First-principles data

[a mean-field microkinetic model on optB88-vdW//rev-vdW-DF2 (worse than guessing on published processes)] Ir(C2H4)2Cp/CH₃CH(CH₃)OH thermal ALD process for Ir on Ir(111), doses: 10 Pa for 2 s then 100 Pa for 10 s, with 5 s purges (remark: this model missed its lab check; the model has no sink for the precursor's carbon, so any that stays limits growth; no growth of Ir, with solid C favoured; that may be false, as this functional puts deposition too far uphill): net GPC (Ir, 100 °C) = 0.00 atoms/nm², net GPC (Ir, 200 °C) = 0.00 atoms/nm², net GPC (Ir, 300 °C) = 0.00 atoms/nm², net GPC (Ir, 400 °C) = 0.00 atoms/nm²